Simulation summary

| Formula | Space group | Case | Theory | Remark | Result |
|---|---|---|---|---|---|
| encounter complex of CuCl and SiH2Cl2 en route to the oxidative-addition product CuH(SiHCl2)Cl in the gas phase | - | singlet | PW6B95-D3(BJ)//ωB97X-D3(BJ) | not checked against measurements | enthalpy at 298 K with respect to the infinitely separated reactants -83.3 kJ mol⁻¹ |
| In-P bond breaking by HBr(aq) in InP modeled as an In(OH)2(H2O)-PH2 cluster | - | 3 further explicit waters, etchant at 1 mol/L, its parts already together, a path on which the metal first binds the new group | PBE0-D3(BJ)/SMD//B3LYP-D4 | this method missed its lab check; a lower path may exist; the metal has fewer neighbors than in many solids, so may react far more easily than its film; the metal may hold too few waters; ωB97M-V's barriers on metals are below measured ones | maximum Gibbs energy rise from the reactants or any minimum to a later transition state at 25 °C 130.4 kJ mol⁻¹; log10 of the per-bond transition state theory rate in s⁻¹ at 25 °C with 1 M preformed etchant complex -10.1 |
| substitutional Sb at a top-layer Al site of the Al-terminated θ-CuAl2(001) surface | - | - | RPBE on rescaled rev-vdW-DF2 geometries | the same calculation in rev-vdW-DF2 missed its lab check on pure metals | E_subst for Sb replacing Al, with μ(Sb) = E(SbH3, gas) − (3/2)E(H2, gas) and μ(Al) = E(solid Al) per atom -1.36 eV; segregation energy E_seg with respect to the same type of site at a depth of 4.7 Å (negative if this site is favoured) -1.28 eV |
| gas-phase formation of TiBr3Cl and SiBrCl3 from TiBr4 and SiCl4 via ligand exchange | - | - | transition-state theory with Eckart tunneling on PBE0-D3(BJ)//ωB97X-D3(BJ) | not checked against measurements | log10 of the high-pressure-limit rate constant (cm³ molecule⁻¹ s⁻¹) at 100 °C -31.1; log10 of the high-pressure-limit rate constant (cm³ molecule⁻¹ s⁻¹) at 200 °C -27.6; log10 of the high-pressure-limit rate constant (cm³ molecule⁻¹ s⁻¹) at 300 °C -25.3; log10 of the high-pressure-limit rate constant (cm³ molecule⁻¹ s⁻¹) at 400 °C -23.6 |
| a-InGaZnO4 cooled at a rate of 270 × 10¹² K/s | - | O atom (bonded to 2 In and 2 Zn; 3.82 Å from the defect) at interstitial H (charge +1; as a hydroxyl; nearest metals Ga at 2.5 Å, In at 2.7 Å, Zn at 3.0 Å, In at 3.2 Å and Ga at 3.6 Å) | LAK on r2SCAN geometries | such values missed their lab check; a learned potential made the glass | C_Q(¹⁷O) -1.29 MHz |
| amorphous HfO2 with 6.7 OH per nm² | - | reaction O-H* + Hf(NMe2)4 → O-Hf(NMe2)3* + HNMe2 (Hf(NMe2)4 = tetrakis(dimethylamido)hafnium) at a full inhibitor layer of 1,2,4-triazole (bound by triazole + OH* → C2H2N3* + H2O; 4.2 per nm²), 1.19 nm² cell | r2SCAN+rVV10 | not checked against measurements; one patch of a glass that a learned potential made | transition-state energy referenced to the reactants at infinite separation -0.07 eV; energy barrier with respect to the adsorbed state 1.26 eV; shift of the transition-state energy by the inhibitor, inhibited less uninhibited surface, each at its best site 1.98 eV |
| ZrO2 in the polar orthorhombic Pca2_1 structure with Gd replacing 12.5% and Si replacing 6.25% of the cations, charge-balanced by vacancies on 3.12% of the O sites | - | stress-free, one quasi-random Zr26Gd4Si2O62 cell | r2SCAN+rVV10 | not checked against measurements; the polar phase is strongly distorted | orientationally averaged ε_∞ 4.79 |
| gas-phase dissociative electron attachment e⁻ + V(OMe)4 → V(OMe)3 + OCH3⁻ | - | - | r2SCAN-D4//ωB97X-D3(BJ) | not checked against measurements | 0 K thermochemical threshold energy 2.34 eV |
| a Si dangling bond (backed by two Si and one O) near the interface of HfO2/SiO2 on Si(001) | - | 0.5 Å into the Si from interface 4, the lower (001) face of Si against SiO2, total charge 0, reaction: Si-H + H2S → Si-SH + H2 | r2SCAN+rVV10 | one path at one site in one model; not checked against measurements | forward energy barrier 1.55 eV |
| an adlayer of NH on Mo(321) | - | 1.11 nm² cell | rev-vdW-DF2 | the surface itself rearranges; a forced packing, past saturation | work function Φ at 21.6 nm⁻² 3.77 eV; average QTAIM (Bader) charge per adsorbate at 21.6 nm⁻² -0.82 e |
| an O vacancy near the interface of amorphous Al2O3 on amorphous In3GaZn2O8 | - | 3.9 Å into the amorphous In3GaZn2O8 from interface 1, at a site bonded to 1 Ga + 2 In + 1 Zn | r²SCAN | one site in one model; one charge is only metastable; the defect moves or rebonds away from this site; not converged with the cell's size; a charge may be bound only by the small cell; a lower structure may be missing; the same calculation in HSE06 missed its lab check | thermodynamic transition level ε(+2/+1) relative to the valence band maximum of amorphous In3GaZn2O8 2.79 eV |
| the reaction AlH2F* → AlHF* + H* on Al-terminated γ-TiAl(110) | - | - | harmonic transition-state theory on optB88-vdW//rev-vdW-DF2 | the same calculation in rev-vdW-DF2 missed its lab check on barriers | log10 of the reverse rate constant in s⁻¹ at 300 °C, per site at unit coverages 8.9; log10 of the reactive uptake coefficient per gas-surface collision at T = 300 °C 0.0 |
| copper germanide | Pmmn | slip by [100] on (010), between atomic planes 2.08 Å apart, axes b < c < a | PBEsol on r2SCAN geometries | not checked against measurements | unstable SFE with both in-plane and out-of-plane relaxation 415 mJ/m² |
| bare W(110) | - | reaction HfCl4 → HfCl3* + Cl* at a full inhibitor layer of thiophene (bound by thiophene → C4H4S*; 2.7 per nm²), 1.48 nm² cell, gas at 10 Pa | transition-state theory on r2SCAN+rVV10 | not checked against measurements; from a constrained structure, not a true saddle; with estimated vibrations | Arrhenius activation energy E_a with the adsorbed state as initial state, T = 250 °C 0.31 eV; log10 of the first-order pre-exponential factor for reaction of the adsorbed species in s⁻¹ at 250 °C 13.1; log10(k/s⁻¹) from the adsorbed state at 250 °C 10.1; common logarithm of the rate coefficient for the reverse process (per second) at 250 °C 11.3; log10 of the forward rate per site in s⁻¹ at 250 °C, ignoring the reverse reaction 3.0 |
| TS of the ligand exchange ScCl3(g) + SiH2Cl2(g) → ScHCl2(g) + SiHCl3(g) | - | singlet path, step 1 of 2 | ωB97X-D3(BJ) | - | magnitude of the imaginary wavenumber 128 cm^-1; bond length d_Sc–Si of the additional bond between the two reacting species 2.84 Å; Mayer bond order (MBO) of the additional Sc–Si bond linking the reactants 0.19; bond length d_Sc–Cl of the additional bond between the two reacting species 2.58 Å; Mayer bond order (MBO) of the additional Sc–Cl bond linking the reactants 0.44; sum of Hirshfeld charges on the atoms of the first reactant -0.07 e |
| Si–Ge hydrolysis (cluster: Si(GeH3)(OH)2-GeH3, model for: SiGe, reagent and solvent: water) | - | 3 further explicit waters, in pure water, associative path | ωB97M-V/SMD//B3LYP-D4 | this method missed its lab check; ωB97M-V's barriers for Ge and SiGe are far above those from measured etch rates | gas-phase electronic energy term in the Gibbs free energy barrier ΔG‡ at 25 °C 35.5 kJ mol⁻¹; continuum solvation contribution to the Gibbs energy of activation at 25 °C -13.4 kJ mol⁻¹; ΔZPE term of the free-energy barrier ΔG‡ at 25 °C 7.1 kJ mol⁻¹; thermal enthalpy contribution to the Gibbs free energy of activation at 25 °C -4.3 kJ mol⁻¹; contribution of the entropy of activation to ΔG‡ at 25 °C (−TΔS‡) 53.4 kJ mol⁻¹ |